With r2SCAN+rVV10, we obtain for the etch step (*Ge)(*Si)(*SiF)SiF → the surface without it + SiF2(g) (SiF2 leaving, with its neighbour's F; Ge in place of one of the site's Si neighbours) on Si(100)(2×1)-F, one F atop each dimer atom (1.18 nm² supercell) (remark: for the first to leave a perfect terrace) a zero-point correction to the reaction energy (to the separated products) of -0.13 eV.